Computed values

1. tantalum disilicide [P6_222, #180], Cu replacing Si: r²SCAN (remark: not checked against measurements) formation energy relative to the most stable Cu site in the extreme Ta-rich limit, where a native defect has zero formation energy 0.00 eV, formation energy relative to the most stable Cu site in the extreme Si-rich limit, where a native defect has zero formation energy 1.71 eV, formation energy relative to the most stable Cu site, at the midpoint of the chemical potential range 0.00 eV